Computed values

ordered Ga0.8Al0.2Sb in R3m by r2SCAN+rVV10 -> computed least direct gap with spin-orbit coupling 0.40 eV; vs experimental value: Ga0.8Al0.2Sb (alloy, F-43m): band gap 0.94 eV (300 K, cast ingot, p-type 8.6e17 to 2.8e18 cm-3, optical)
La3PdAu3 in Imm2 by r2SCAN meta-GGA -> plasma frequency 3.37 eV, rms Fermi velocity 3.91 ×10⁵ m/s, resistivity times mean free path 18.2 ×10⁻¹⁶ Ω m², lowest plasma frequency 2.85 eV, highest plasma frequency 3.78 eV, resistivity times mean free path along best axis 14.5 ×10⁻¹⁶ Ω m²
Rh2CuSb in I4/mmm by r2SCAN meta-GGA -> absorption of a small sphere in water (400 to 700 nm) 19 μm²/μm³, absorption of a small sphere in water (700 to 1350 nm) 6.4 μm²/μm³
LaNiPdSnAs in P4/nmm by r2SCAN meta-GGA -> interband ε2 (0.5 eV) 43, interband ε2 (0.75 eV) 49, interband ε2 (1 eV) 39, interband ε2 (1.25 eV) 27, interband ε2 (1.5 eV) 19, interband ε2 (2 eV) 14
Li2HfSe3 in C2/m by HSE06 hybrid DFT -> computed least direct gap 2.11 eV, computed band gap with spin-orbit coupling 1.85 eV, computed least direct gap with spin-orbit coupling 2.09 eV
Ni2RhZn6 in P-3m1 by r2SCAN meta-GGA -> permittivity at 633 nm (ε1) -4.6, permittivity at 633 nm (ε2) 18
Mg2RuH4 in Cmcm by r2SCAN meta-GGA -> bulk over shear modulus 1.55, longitudinal sound speed 6.00 km/s, transverse sound speed 3.54 km/s, mean sound speed 3.92 km/s, Debye temperature 542 K, minimum lattice thermal conductivity 1.6 W/(m K)
NaSrI3 in P-6 by HSE06 hybrid DFT -> computed band gap 4.51 eV
CsS2O4 in P21/c by r2SCAN meta-GGA -> shear modulus 6.5 GPa, Young's modulus 16.8 GPa, Poisson ratio 0.29, density 3.03 g/cm³, hydrostatic bulk modulus 13.2 GPa, universal anisotropy index 0.89
Ag2MnF6 in C2/m by r2SCAN+U -> electron mass (along a) 1.4 m_e, electron mass (along b) 2.7 m_e, electron mass (normal to the ab plane) 5.4 m_e
Sc4CI2Br3 in C2/m by r2SCAN+rVV10 -> formation energy -1.45 eV per atom
Cs3MgH5 in I4/mcm by r2SCAN meta-GGA -> shear modulus 8.5 GPa, Young's modulus 20.8 GPa, Poisson ratio 0.22, density 3.21 g/cm³, hydrostatic bulk modulus 12.2 GPa, universal anisotropy index 0.15